Simulation summary

α-cristobalite SiO2(101) with 4.9 single silanols per nm², band of the O-H stretch of hydrogen-bonded OH bonded to Si (the lower in wavenumber of 2 such; one mode per cell) at the reacting site after the step O-Hf(C5H5)(NMe2)2* → O-HfH(C5H5)(NMe2)* + MeN=CH2 (earlier: HfCp(NMe2)3 binds at O-H and loses NMe2 as HNMe2), 1.6 nm² cell
functional: r2SCAN+rVV10
remark: such values missed their lab check in r2SCAN+rVV10; the product may have lower forms
harmonic wavenumber: 3459 cm^-1
harmonic frequency with H replaced by D: 2524 cm^-1

Cl* on Si-terminated PtSi(011) (b < a < c) pre-covered with 10.1 Si nm⁻², 1.58 nm² cell
functional: r2SCAN+rVV10//rev-vdW-DF2
remark: the same calculation in rev-vdW-DF2 missed its lab check on clean surfaces
adsorption energy (negative values indicate binding): -3.76 eV
coverage-induced change in adsorption energy from the clean surface (positive if weaker): 0.25 eV

(0001) face of β-Si3N4 bearing 6.0 NH2 and 6.0 NH per 100 Å², reaction N-H* + SiH3Cl → N-SiH3* + HCl (first ligand exchange), 1.50 nm² cell
functional: HSE06-D3(BJ)//r2SCAN+rVV10 with a CCSD(T) cluster correction
remark: r2SCAN+rVV10 missed its lab check on barriers
Ea as the largest rise from a minimum to a saddle point: 0.68 eV
transition state energy ETS referenced to the non-interacting reactants: 0.14 eV
barrier for the reverse step from an intermediate: 0.43 eV
effective activation barrier E_eff (maximum height of any state above any preceding state, desorption included): 0.68 eV

wurtzite AlN in P63mc, Zr on Al's site next to a vacancy of N, charge -1, spin 1/2, about Cs symmetry, nucleus: Zr with 4 N at 2.12 to 2.86 Å, part of the defect and with the most spin
functional: r2SCAN on HSE06 geometries
remark: not checked against measurements
⁹¹Zr quadrupole coupling constant CQ: -10.9 MHz

nickel interstitial in amorphous GeSe, mean over cells' lowest sites
functional: r2SCAN meta-GGA
remark: not checked against measurements; a learned potential made the glass
acceptor ionization energy (0/-): 0.80 eV

gallium and vanadium co-doped HfO2, monoclinic P21/c polymorph, 9.38% and 9.38% of cation sites respectively, stress-free, one quasi-random Hf26Ga3V3O64 cell
functional: DFT (PBEsol)
remark: not checked against measurements
shortest cell edge in the pseudocubic setting: 5.065 Å
intermediate pseudocubic lattice parameter: 5.080 Å
longest pseudocubic lattice constant: 5.312 Å

N substituting for O near the a-SiO2/a-InGaZnO4 interface, 3.0 Å into the amorphous InGaZnO4 from interface 1, at a site bonded to 1 Ga + 1 In + 2 Zn, Fermi level at the VBM of amorphous InGaZnO4, against N2 molecules and O2 molecules
functional: r2SCAN meta-GGA
remark: one site in one model; includes a wider rearrangement of the stack; not converged with the cell's size; an unsure charge correction; not checked against measurements
formation energy (q = +5): -2.54 eV
formation energy (q = +4): -0.22 eV

amorphous Ta2O5 surface with a coverage of 4.7 OH/nm², etch step *Ta + *OH + HBr(g) → *Ta-Br + H2O(g) (HBr turning OH into H2O), at a site with one Ta that starts bonded to O at 1.86, O at 1.90, O at 1.93, O at 1.97, O at 2.16 and O at 2.17 Å, 1.27 nm² cell
functional: HSE06-D3(BJ)//r2SCAN+rVV10
remark: one patch of a glass that a learned potential made; the surface is metastable, as it has a lower form
calculated electronic band gap of the thin slab prior to the step, with surface states included: 4.80 eV
vacuum-referenced highest occupied eigenvalue of the slab prior to the step: -7.42 eV
lowest unoccupied level of the slab relative to the vacuum level before reaction: -2.62 eV
calculated thin-slab E_gap incl. surface states after reaction and desorption of any volatile product: 4.61 eV
highest occupied eigenvalue of the reacted slab, referenced to the vacuum level, with no gas-phase products present: -7.84 eV
lowest unoccupied energy level of the slab relative to vacuum after the reaction step and removal of any gaseous product: -3.23 eV

Mg substituting for Si at the (112)[1-10] symmetric tilt grain boundary in C11b WSi2, one solute atom per 0.82 nm²
functional: DFT (PBEsol)
remark: not checked against measurements
Rice-Wang change in work of separation per solute atom, solute at its most stable site on either fracture surface (negative if embrittling): -0.33 eV

TiSi in Pnma, Cr at the Si position, rich limits set by the pure elements or spontaneous vacancies, ignoring other compounds
functional: optB86b-vdW on r2SCAN geometries
remark: not checked against measurements
heat of solution of bulk chromium at the Ti-rich limit: 0.84 eV
heat of solution of bulk chromium at the Si-rich limit: 2.39 eV

gaseous Co(CH3CH(CH3)O)(CO)3
functional: ωB97M-V//ωB97X-D3(BJ)
spin multiplicity of the ground state: 3

Si(100)-(2×1), with one H on each dimer atom, reaction Si-H* + InCp → Si-In* + CpH (ligand exchange on a hydrogen-ended surface), 1.18 nm² cell
functional: r2SCAN+rVV10
change in the supercell dipole moment along the outward surface normal from the pre-reaction surface to the TS: 0.08 e Å
Hirshfeld (stockholder) charge of the reacting Si atom in the transition structure: -0.02 e
Hirshfeld (stockholder) charge of the reacting H atom in the transition structure: -0.01 e
Hirshfeld (stockholder) charge of the reacting In atom in the transition structure: 0.32 e
net change over the step in the simulation cell's out-of-plane dipole (positive outwards, initial surface to final surface, any gas-phase product removed): 0.17 e Å

amorphous multicomponent oxide with In, Ga and Zn cations in a mole ratio of 2:1:3, O atom (bonded to 1 Ga and 2 Zn; 1.62 Å from the defect) at interstitial H (charge +1; as a hydroxyl; nearest metals Ga at 2.2 Å, Zn at 2.4 Å, Zn at 2.6 Å, Ga at 2.9 Å and In at 2.9 Å)
functional: r2SCAN meta-GGA
remark: such values missed their lab check; a learned potential made the glass; the sign means little, as η is near 1
¹⁷O quadrupolar coupling constant C_Q: -3.22 MHz
asymmetry parameter of the nuclear quadrupole interaction: 0.99

GaSb in F-43m, Zn_Ga at the Sb core of the 30° Shockley partial dislocation, Burgers vector 1/6⟨112⟩, line along ⟨110⟩, glide plane (111), core structure: glide set, with its core atoms paired along the line, one defect per 17.3 Å of line
functional: HSE06 on r2SCAN geometries
remark: not checked against measurements; an electronic state is unsure
lowest-formation-energy charge state in the dislocation core, EF at midgap: -1 e
most stable charge state in the bulk with the Fermi level at mid-gap: -1 e

amorphous multicomponent oxide with In, Ga and Zn cations in a mole ratio of 2:1:1, Ga atom (bonded to 4 O; 1.80 Å from the defect) at an O vacancy (charge +2; the missing O was bonded to 2 Ga and 1 Zn; nearest metals Ga at 1.8 Å, Zn at 1.9 Å, Ga at 2.7 Å, Ga at 2.7 Å and Ga at 3.4 Å)
functional: r2SCAN meta-GGA
remark: such values missed their lab check; a learned potential made the glass
⁷¹Ga quadrupolar coupling constant C_Q: 23.9 MHz
asymmetry parameter of the nuclear quadrupole interaction: 0.48

Cu2Al3 in P-3m1, freestanding NW (wire axis ∥ [10-10], D = 0.99 nm), 38 atoms per repeat, as Al22Cu16
functional: r2SCAN meta-GGA
remark: magnetic here, unlike the bulk, perhaps spuriously; another spin state competes
largest local magnetic moment on any atom: 0.09 μ_B
algebraically smallest magnetic moment on any atom (largest moment defined as positive): 0.00 μ_B
signed sum of atomic magnetic moments in the 38-atom cell: 0.52 μ_B